Computed values

According to GGA-PBEsol, SrBaNH [No. 8] (remark: doubtful) has an average electron effective mass of 0.37 m₀. At the r²SCAN level, FeLaBa2O6 [No. 225] (remark: not the ground state) shows an average electron effective mass of 1.16 m₀. According to HISS+SOC, SnIn2TeO8 [No. 65] has an average electron effective mass of 0.27 m₀. At the HISS level, a sheet of AgHS [No. 39] (4 layers thick) shows an average electron effective mass of 0.57 m₀.